First-principles data

Q: What does r²SCAN give for Pt17Co12 (I-43m)?
A: The largest atom-resolved magnetic moment is 2.23 Bohr magnetons, the saturation magnetisation μ_0M_s is 0.93 T, the absolute spin polarisation at the Fermi level is 55 % and the energy change from FM to the most stable non-FM ordering is 50 meV per magnetic atom.